First-principles data

- ZrSI in Pmmn, scheme: MBD-FI, parts: layers: HSE06+MBD-FI (on r2SCAN+rVV10's structures) HSE06+MBD-FI exfoliation energy 14.2 meV/Å^2
- Ta2Se in P4/nmm, scheme: MBD-FI, parts: layers: HSE06+MBD-FI (on r2SCAN+D4's structures) HSE06+MBD-FI exfoliation energy 36.0 meV/Å^2
- TiGeTe4 in P2/m, scheme: MBD-FI, parts: layers: HSE06+MBD-FI (on r2SCAN+rVV10's structures, with its gain from restacking) HSE06+MBD-FI exfoliation energy 17.73 meV/Å^2
- CrSiSe3 in R-3, scheme: MBD-FI, parts: layers: HSE06+MBD-FI (on r2SCAN+rVV10's structures) HSE06+MBD-FI exfoliation energy 15.6 meV/Å^2
- Al2Si4O10(O2) in P-1, scheme: MBD-FI, parts: layers: HSE06+MBD-FI (on r2SCAN+rVV10's structures) HSE06+MBD-FI exfoliation energy 10.1 meV/Å^2
- SbSe in Cmce, scheme: MBD-FI, parts: layers: HSE06+MBD-FI (on r2SCAN+D4's structures) HSE06+MBD-FI exfoliation energy 26.5 meV/Å^2
- Si2Se in Cmcm, scheme: MBD-FI, parts: layers: HSE06+MBD-FI HSE06+MBD-FI exfoliation energy 12.6 meV/Å^2
- NbS3-I in P-1, scheme: MBD-FI, parts: layers: HSE06+MBD-FI (on r2SCAN+D4's structures) HSE06+MBD-FI exfoliation energy 17.2 meV/Å^2
- As2O3 in P21, scheme: MBD-FI, parts: layers: HSE06+MBD-FI (on r2SCAN+D4's structures) HSE06+MBD-FI exfoliation energy 11.22 meV/Å^2
- AgNb2S4 in P3m1, scheme: MBD-FI, parts: layers: HSE06+MBD-FI (on r2SCAN+rVV10's structures, with its gain from restacking) HSE06+MBD-FI exfoliation energy 26.3 meV/Å^2
- ordered BiTe0.5S2.5 in Cmcm, scheme: MBD-FI, parts: layers: HSE06+MBD-FI (on r2SCAN+rVV10's structures, with its gain from restacking) HSE06+MBD-FI exfoliation energy 20.0 meV/Å^2
- AsO2 in Pnma, scheme: MBD-FI, parts: layers: HSE06+MBD-FI (on r2SCAN+D4's structures) HSE06+MBD-FI exfoliation energy 46.2 meV/Å^2
- Pb2HgO2I2 in C2/m, scheme: MBD-FI, parts: layers: HSE06+MBD-FI (on r2SCAN+rVV10's structures) HSE06+MBD-FI exfoliation energy 16.8 meV/Å^2
- MnSnI4 in C2/m, scheme: MBD-FI, parts: layers: HSE06+MBD-FI (on r2SCAN+rVV10's structures, with its gain from restacking) HSE06+MBD-FI exfoliation energy 9.5 meV/Å^2
- Cd(OH)Cl in P63mc, scheme: MBD-FI, parts: layers: HSE06+MBD-FI (on r2SCAN+rVV10's structures) HSE06+MBD-FI exfoliation energy 39.4 meV/Å^2